CaCuP (P63/mmc), (11-20) surface, 4.0 Å film; DFT (PBEsol); surface energy γ 1.21 J/m2